rev-vdW-DF2 run on OH on Se's site in free-standing monolayer 2H-WSe2 (remark: a lower bound, as the guest's own compounds aren't counted; not checked against measurements) finished: formation energy of the neutral defect under W-rich conditions, with O from O2 gas and H from H2 gas = -1.12 eV, formation energy of the neutral defect under Se-rich conditions, with O from O2 gas and H from H2 gas = -0.38 eV
r²SCAN+rVV10 run on an adatom of Ni on free-standing monolayer 2H-MoSe2 (remark: not checked against measurements) finished: formation energy of the neutral defect relative to bulk fcc Ni = 2.00 eV
r²SCAN+rVV10 run on nickel adatom on a free-standing trigonal-prismatic (2H) MoS2 monolayer (remark: not checked against measurements) finished: formation energy of the neutral defect relative to bulk fcc Ni = 1.57 eV
rev-vdW-DF2 run on H_S point defect in suspended monolayer 2H-WS2 (remark: not checked against measurements) finished: neutral-defect formation energy versus H2(g) and α-S = 2.89 eV